{"formula": "Li2MnCoAs2", "sg": "P-4m2", "case": "-1.6% uniaxial strain along [100]", "xc": "MACE-MPA-0 (machine-learned potential)", "elastic strain energy [meV atom⁻¹]": 1.107, "tension-positive uniaxial stress [GPa]": -1.475}